Simulation summary

crystal; symmetry; case; method; electronic band gap used (HSE06 hybrid functional, spin-orbit effects included) [eV]
ZnGa2SiSb4; I-42m; temperature: 600, bands: hse06, carriers: electrons, doping: 19; r²SCAN's bands fitted to HSE06's (with spin-orbit coupling); 0.85